Calculated properties

fluorite cadmium fluoride [Fm-3m] by r2SCAN → electronic permittivity 2.65, ionic permittivity 5.25, refractive index 1.63, birefringence 0.000, reflectance below the gap 0.057, electronic polarisability 3.31 Å³ per formula unit [experimental value: electronic permittivity 2.4 (fluorite), refractive index 1.56 (at 589 nm, 298 K)]